{"formula": "Ge-O bond breaking by H3PO4(aq) in GeO2 modeled as a Ge(OGeH3)(OH)2-OGeH3 cluster", "case": "3 further explicit waters, etchant at 1 mol/L, associative path", "xc": "PBE0-D3(BJ)/SMD//B3LYP-D4", "remark": "this method missed its lab check; in ωB97M-V/SMD it lies below a neighboring minimum, so is no barrier from that side", "ΔG at 25 °C from the separated reactants to the first transition state (Ge–O bond formation with hydrogen transfer) [kJ mol⁻¹]": 19.4}
{"formula": "TaP", "sg": "I4_1md, #109", "case": "free-standing 2.85 nm thick (001) film, 20 atomic layers, unlike faces with the top one Ta-terminated, 300 K, current along the more conductive in-plane <100> axis, by projection on atomic spheres", "xc": "r2SCAN", "remark": "magnetic here, unlike the bulk, perhaps spuriously; functionals differ widely on its moments", "fraction of the ballistic conductance carried by layer 13 from the top (Ta) [%]": 4.5, "fraction of the ballistic conductance carried by layer 14 from the top (P) [%]": 0.6, "fraction of the ballistic conductance carried by layer 15 from the top (Ta) [%]": 5.1, "fraction of the ballistic conductance carried by layer 16 from the top (P) [%]": 1.2, "fraction of the ballistic conductance carried by layer 17 from the top (Ta) [%]": 7.7, "fraction of the ballistic conductance carried by layer 18 from the top (P) [%]": 1.5}
{"formula": "amorphous In-Ga-O with In:Ga = 1:5", "case": "O atom (bonded to 4 Ga; 3.53 Å from the defect) at interstitial H (charge +1; as a hydroxyl; nearest metals Ga at 2.3 Å, Ga at 2.6 Å, Ga at 2.8 Å, Ga at 2.8 Å and Ga at 2.8 Å)", "xc": "r2SCAN", "remark": "such values missed their lab check; a learned potential made the glass", "¹⁷O QCC (C_Q) [MHz]": -4.60, "asymmetry parameter η of the electric field gradient tensor": 0.63}
{"formula": "adsorbed Si monomer on ML 1T-PtSe2", "xc": "r2SCAN+rVV10", "remark": "this method missed its lab check on barriers; the adatom is metastable, as it's lower once it enters or rearranges the surface; it may sink or react before it hops; the program warned about an electronic state", "hopping barrier along the easiest diffusion direction [eV]": 0.936}
{"formula": "reaction MoCp(CO)2(NO)* → Mo(cyclo[CCHCHCHCH])(CO)2(NO)* + H* on Mo(111)", "xc": "RPBE//rev-vdW-DF2", "remark": "an adsorbate's ring lies on the surface, and has nearly left its metal; the barrier may be too low, as DFT didn't follow the whole path; it probably has a faster way to split", "energy barrier for the surface reaction from the adsorbed initial state [eV]": 0.99}
{"formula": "alpha-quartz GeO2", "case": "substitutional Y impurity at the Ge site paired with a substitutional Al impurity at the Ge site, in its lowest form at each charge", "xc": "HSE06", "remark": "the pair may not be bound; not checked against measurements", "E(-1/-2) - E_VBM [eV]": 3.30, "pressure coefficient of the (-1/-2) charge transition level with respect to the valence band edge [meV/GPa]": -22, "∂(E_CBM − ε(-1/-2))/∂P [meV/GPa]": 78}
{"formula": "HfC", "sg": "Fm-3m, #225", "case": "vacancy-mediated migration of Al, on Hf's site, paired with a vacancy of Hf", "xc": "optB86b-vdW on r2SCAN geometries", "remark": "not checked against measurements; a lower path may be missing; activation energies built on it missed their lab check", "migration barrier in all three dimensions [eV]": 4.89, "peak energy of the highest impurity–vacancy exchange step, measured from the most strongly bound impurity–vacancy pair [eV]": 3.38}
{"formula": "unsupported w-GaN(10-10) film (P6_3mc, 6 cation layers)", "case": "2×1 cell, bare, doped with 1 In for Ga per 33 Å² cell, dopants in the second cation layer", "xc": "r2SCAN on r2SCAN+rVV10 geometries", "remark": "not checked against measurements", "solution energy (taking up wurtzite InN and giving off wurtzite GaN) [eV per In]": 0.297, "E_vac offset change vs. undoped film (dopant-side face − far face) [eV]": -0.18}
{"formula": "amorphous SiO2 with 2.1 OSiMe3 and 2.1 OH per nm²", "case": "O atom (in C7H6O; bonded to C, and to Si of the surface) of reacted benzaldehyde (turned into C8H9O (with CH3 from the slab, on Si)), coverage 0.69 per nm²", "xc": "r2SCAN+rVV10", "remark": "one small patch, and a learned potential made the glass; the surface is metastable, as it has a lower form; other products may be lower", "O–C bond length [Å]": 1.43, "adsorbate–surface O–Si bond length [Å]": 1.63, "height above the topmost non-hydrogen atom of the adsorbate-free surface [Å]": -1.0}
{"formula": "amorphous In-Ga-Zn-O (In:Ga:Zn = 1:1:4)", "case": "Ga atom (neighbours O at 1.83, 1.85 and 1.87 Å; H at 1.61 Å; nearest metal Zn at 3.02 Å; 1.61 Å from the defect) at an O vacancy holding one H (charge +1; as H on metal; the missing O was bonded to 2 Ga and 2 Zn; nearest metals Ga at 1.8 Å, Ga at 1.9 Å, Zn at 2.5 Å, Zn at 2.7 Å and Zn at 3.3 Å)", "xc": "HSE06 on r2SCAN geometries", "remark": "such values missed their lab check; a learned potential made the glass; includes a lasting rearrangement of the glass", "⁷¹Ga C_Q [MHz]": 9.8, "asymmetry parameter η of the electric field gradient tensor": 0.72}
{"formula": "MgO", "case": "substitutional B impurity at the Mg site paired with a substitutional B impurity at the Mg site, charge -1, spin 1/2, about C2v symmetry, nucleus: O with 1 B at 1.44 Å and 4 Mg at 1.97 to 2.23 Å, 1.44 Å from the atom with the most spin, mean of 2 alike", "xc": "r2SCAN on HSE06 geometries", "nuclear quadrupole coupling constant of ¹⁷O [MHz]": -4.39, "spin density integrated over the atom's Voronoi cell [electrons]": 0.036}
{"formula": "AlN", "case": "substitutional Pt impurity at the Al site, charge -1, spin 1, about Cs symmetry, nucleus: N with 3 Al at 1.84 to 1.85 Å and 1 Pt at 2.17 Å, 2.17 Å from the atom with the most spin", "xc": "r2SCAN on HSE06 geometries", "¹⁴N nuclear quadrupole coupling constant [MHz]": 2.34, "spin density integrated over the atom's Voronoi cell [electrons]": 0.187}